DFT results

Formula  Symmetry  Case  Method  Result
AlBNP  P3m1, #156  P = 5 GPa  DFT-LDA  cell volume per atom 10.9 Å³ per atom
SrLaPd₂P₂  P-3m1, #164  -  HSE06 hybrid DFT  bulk elastic modulus 91 GPa
Cu₂CdSiSe₄  I-42m, #121  -  PET-OMat-S+D3(BJ) (machine-learned potential)  elastic constant C44 32.51 GPa; Poisson's ratio νH in the Hill approximation 0.350; polycrystalline longitudinal elastic wave velocity vl 4.239 km/s; transverse acoustic velocity vT in polycrystalline form 2.034 km/s; ΘD (elastic) 242.7 K
MoTiSiGe₃  C2, #5  (010)-plane biaxial strain: -2.25%  PET-MAD-S 1.6 (machine-learned potential)  frequency of the lowest Γ-point optical mode (negative values denote imaginary frequencies) 130.9 cm⁻¹